Simulation summary

cubic ZrCoPtZn (F-43m) was studied in PBEsol+SOC, where its calculated band-gap energy equals 0.00 eV.

tetragonal RuNiSi2 (P4mm) was studied in BLYP, where its average volume per atom equals 13.3 Å³/atom.

Within LDA, tetragonal TiMoRu3Co3 (P-4m2) is found to have a DOS within ~0.2 eV of E_F of 1.059 states/eV per atom.

NaICl2 (P63/mmc) was studied in PET-OMat-S (machine-learned potential), where its average volume per atom equals 34.1 Å³/atom.

cubic Ba2ScVO6 (Fm-3m) was studied in PBEsol, where its lowest optical-branch frequency at the BZ center (negative for an imaginary mode) equals 103.6 cm-1, its one-third of the trace of the high-frequency dielectric tensor equals 6.633, its lattice thermal conductivity (κ_xx + κ_yy + κ_zz)/3 at 300 K equals 4.531 W/m·K, its isotopically pure lattice thermal conductivity κ_pure at 300 K, averaged over x, y and z equals 4.537 W/m·K, its long-wavelength refractive index n_∞ averaged over polarisation directions equals 2.575 and its birefringence Δn (n_e − n_o) equals 0.000.

Within r²SCAN+D3(BJ)-ATM, monoclinic AlTe (C2/m) is found to have a calculated band-gap energy of 1.25 eV.

D022 TaNi3 was studied in WC, where its DOS within ~0.2 eV of E_F equals 0.376 states/eV per atom and its mean Fermi velocity ⟨v_F⟩ equals 4.376 10⁵ m/s.

Within MACE-MPA-0 (machine-learned potential), monoclinic ordered BeHg0.5Zn0.5Se2 (Cm) is found to have a bulk elastic modulus of 63 GPa.